compound & space group & system & theory & remark & solute-vacancy binding energy (positive if they attract) [eV] \\
\hline
RuSi & Pm-3m & Au migration by the vacancy mechanism, on Si's site, paired with a vacancy of Si & optB86b-vdW on r2SCAN geometries & not checked against measurements; may not be converged with the cell's size & -0.07 \\